ZnGa2O4 (zinc gallate) (Imma), n-type conduction by r2SCAN+SOC -> 600 K Seebeck coefficient when doped to 1e+18 carriers per cubic centimeter -408 μV K⁻¹, 600 K Seebeck coefficient when doped to 1e+19 carriers per cubic centimeter -217 μV K⁻¹, 600 K Seebeck coefficient when doped to 1e+20 carriers per cubic centimeter -72 μV K⁻¹